DFT results

Q: What does BEEF-vdW, on RPBE's structures give for a (001)-oriented surface of Bi3TeS6 (space group P2_1/m)?
A: The E_ads(H) from BEEF-vdW is 0.33 eV.

Task: estimate the r2SCAN result for Zn in an interstitial position (Zn_i) in Hg2SnSiP4 (space group I-4) (remark: with one Sn atom pushed out of its site, with the framework broken).
Answer: E_bind (single Zn interstitial) -1.80 eV

Q: What does r2SCAN, against HSE06's band edges give for S in an interstitial position (S_i) in Ca3Si2O7 (space group P2_1/c)?
A: The donor ionisation energy (EC − ED) is 4.25 eV, the acceptor CTL w.r.t. VBM is 3.31 eV and the deepest defect transition level, from the nearer of the VBM and CBM is 2.86 eV.

Q: What does HSEsol give for In32PoSe32S15 (space group Imm2)?
A: The average volume per atom is 33.1 Å3/atom.

Q: What does r2SCAN give for Ni2CoSe4 (space group C2/m)?
A: The net spin moment is 0.00 μB per atom.

Q: What does r2SCAN give for Zr5Hg4 (space group P6_3/mcm)?
A: The net spin moment is 0.00 μB per atom.

Task: estimate the a search for surface states (r2SCAN+rVV10) result for rock-salt CaTe.
Answer: calculated extension of empty surface states into the gap from the conduction band edge 0.00 eV, calculated band gap narrowing due to occupied surface states 0.00 eV and calculated portion of the bandgap spanned by surface states 0.00 eV

Q: What does the study of adsorption in HSE06 (starting from r2SCAN's structures) give for a (110)-oriented surface of Sr2La2O5 (space group Cmcm)?
A: The Ead of F using HSE06 is 0.324 eV.

Task: estimate the r2SCAN result for a (11-22)-oriented surface of Nb2Ni3Ga (space group P6_3/mmc).
Answer: surface formation energy 2.36 J/m^2

Q: What does the study of adsorption in HSE06+D4 (starting from r2SCAN's structures) give for the (11-20) surface of CdAl4As4S (space group R3m)?
A: The energy of adsorption of oxygen from D4-corrected HSE06 is 0.30 eV, the energy of adsorption of sulfur from D4-corrected HSE06 is -0.30 eV and the oxygen adsorption energy minus sulfur adsorption energy using HSE06 with the D4 dispersion correction is 0.602 eV.

Task: estimate the HSE06+D3 result for CuZn2AlTe4 (space group I-42m).
Answer: calculated Eg 2.41 eV

Q: What does r2SCAN give for Zn15TcO16 (space group Cm) (remark: the magnetic order is undecided)?
A: The maximum atomic magnetic moment μ_max is 2.85 Bohr magnetons, the net magnetization is 0.00 T and the FM stabilisation energy against the most favourable competing order is -1 meV per magnetic atom.